* hydroxylated monoclinic-phase ZrO2(-111) slab with 2.3 on-top OH, 2.3 bridging OH and 2.3 H2O per nm², reaction O-H* + InMe3 → O-InMe2* + CH4 (first ligand exchange), 1.33 nm² surface cell: RPBE//r²SCAN+rVV10 (remark: not checked against measurements; other bonds change too) E_ads before reaction (negative = bound) 0.30 eV
* P replacing one Si atom near the interface of the HfO2/Si(001) stack after H addition, top interface HfO2/Si(001), no. 1, 0.4 Å on the Si side: DFT-HSE06 (remark: one site in one model) net spin polarization N↑ − N↓ in charge state -2 0.00 Bohr magnetons